DFT results

KAuO2 (#63), -1.5% biaxial strain in the (001) plane by HSE => calculated band-gap energy 3.2 eV
MgY2HfO6 (#148) by r²SCAN => mass density 6.321 g/cm^3, mean NN distance 2.106 Å, a-axis lattice constant 5.605 Å, c 13.81 Å, mean bond length between the Y site and its 3 nearest neighbours 2.214 Å
Hf2Co4AgAu (#139) by LDA => electronic DOS in a window of about ±0.4 eV centered on the Fermi energy 0.900 states/eV per atom, spin polarization near the Fermi level -48.34 %, largest local spin magnetic moment μ_spin 0.467 μB
Pd5CdAs (#123) by r²SCAN => volume per atom 16 Å³ per atom
Hf3BN2 (#71), -2.25% biaxial strain in the (001) plane, other dimensions held by CHGNet 0.3.0 (machine-learned potential) => softest optical mode frequency at q = 0 (negative if unstable) 94.54 cm-1
CdBe6S7 (#160) by HSE => calculated band-gap energy 2.6 eV
Au3Zn (#139) by r²SCAN => formation energy from the elements -0.1 eV/atom
Hf3S2SeTe3 (R3), -3% biaxial strain in the (0001) plane by r²SCAN+D3(BJ) => strain component in the direction normal to (0001) 1.477 %